First-principles data

wurtzite gallium(III) nitride in P63mc, No. 186, Si_N defect, spin state with total moment 0 μB for defect charge +5 and 1 μB for defect charge +4 by HSE06 hybrid DFT (remark: it has rearranged away from the named sites; one charge is never the lowest (negative U); the same atoms are lower as another defect; an unsure charge correction; the carrier changes its orbital on the way; from an extrapolated curve; such barriers missed their lab check, and real ones can be far lower) -> classical activation energy for electron capture at charge +5, from the CC diagram 1.04 eV